Calculated properties

## ferroelectric orthorhombic HfO$_{2}$, Mg$_{Hf}$-Sc$_{Hf}$ pair, charge 0, spin 1/2, about C1 symmetry, nucleus: O with 2 Hf at 2.05 to 2.07 Å and 1 Sc at 2.16 Å, 2.67 Å from the atom with the most spin
DD-PBE0 on HSE06 geometries results
remark: a lower, rearranged state exists; the electron may be partly the host's own
Fermi contact hyperfine coupling a$_{iso}$ of ¹⁷O: -6.92 MHz
uniaxial hyperfine constant b of the oxygen-17 nucleus (A∥ = a + 2b): -8.91 MHz
e²qQ/h for ¹⁷O: 0.74 MHz
Voronoi spin population of the atom: 0.050 electrons